{"compound": "La on the Zr sublattice paired with a missing O atom at the 180° ferroelectric domain wall on (100) in polar orthorhombic (Pca2₁) ZrO2", "system": "with the tetragonal pattern reversed and the polar layers in register, charge +1, defect at (0, 0, 0) and (0.25, -0.25, 0.25) of the non-polar parent's cell, 3-fold O site, one defect per 51 Å² of wall", "method": "r2SCAN+rVV10", "remark": "not checked against measurements; uncorrected for its images' field, which can attract the wall", "size of its energy difference between the two domains [eV]": 0.004}
{"compound": "O vacancy at the 180° domain wall on (010) in polar orthorhombic (Pca2₁) HfO2", "system": "no sign change of the tetragonal X2⁻ mode, polar layers in register, net charge +2, defect at fractional position (0.25, 0.25, 0.25) of the nonpolar parent, O site with CN = 4, wall area 53 Å² per defect", "method": "PBEsol on r2SCAN+rVV10 geometries", "remark": "not checked against measurements; uncorrected for its images' field, which can attract the wall", "size of its energy difference between the two domains [eV]": 0.001}
{"compound": "O vacancy at the 180° domain wall on (010) in polar orthorhombic (Pca2₁) Hf0.5Zr0.5O2", "system": "wall retaining the tetragonal pattern and polar-layer alignment, layer-by-layer cation order along [001], q = +2, defect at reduced coordinates (0.25, 0.75, 0.25) of the nonpolar parent structure, 3-fold oxygen site, 53 Å² of wall per defect", "method": "r2SCAN+rVV10", "remark": "not checked against measurements; uncorrected for its images' field, which can attract the wall", "size of its energy difference between the two domains [eV]": 0.009}
{"compound": "Y substituting for Al at the 180° domain wall on (21-30) in wurtzite AlN", "system": "IDB* with kinks every 2½ cells, wall stepping by motion of these kinks, -2% biaxial strain perpendicular to the polar axis, charge state 0, one defect per 81 Å² of wall area", "method": "LDA on r2SCAN+rVV10 geometries", "remark": "not checked against measurements", "size of its energy difference between the two domains [eV]": 0.000}